DFT results

1. W2Mo2SeSTe6 in Pm, No. 6: MACE-MPA-0 (machine-learned potential) (remark: doubtful: it includes the strain energy of another functional's geometry) formation energy -0.3 eV/atom
2. Ga4PAs2Sb in Pm, No. 6, on the lattice of In4PAs2Sb: GGA-PBE mean distance to the nearest neighbour 2.646 Å, mean distance from the Ga site to its 4 nearest neighbours 2.706 Å
3. Pb2HfSnO6 in Fm-3m: r²SCAN+rVV10 calculated band gap 2.9 eV
4. PbPt2O3 in Cmmm, No. 65: SCAN density of states within about 0.2 eV of the Fermi level 0.287 states/eV per atom
5. BaPbZr2O6 in Pmm2: GGA-PBEsol mean electron effective mass 0.68 m_e
6. hcp Zn in P63/mmc, +0.75% biaxial strain in the (11-20) plane: SevenNet-l3i5 (machine-learned potential) (remark: without LO-TO splitting) highest zone-center phonon frequency 127 cm-1; vs expt.: unstrained Zn (hcp, P63/mmc): highest zone-centre phonon = 4.57 THz (80 K, Γ3+ mode)
7. PbGeSe4 in Cmmm: SevenNet-0 (machine-learned potential) lowest optical phonon at the zone centre (negative if imaginary) -54.86 cm⁻¹
8. CdSn4S2Te3 in I4mm, at 1 GPa: DFT-LDA density of states within about 0.2 eV of the Fermi level 0.168 states/eV per atom
9. IrMoO5 in Amm2, No. 38, +1.6% biaxial strain in the (001) plane: r²SCAN density of states within about 0.2 eV of the Fermi level 0.261 states/eV per atom
10. PdNb2S6, nanosheet, +2.4% biaxial strain in its plane: GGA-PBE work function 5.7 eV
11. SnSi7C8 in Pm, No. 6, +4.5% shear strain between [010] and [100]: DFT-LDA hole mass (harmonic mean over directions) 0.708 m_e
12. cubic perovskite PbSnO3 in Pm-3m, No. 221: GLLB-SC hole mass (harmonic mean over directions) 1.040 m_e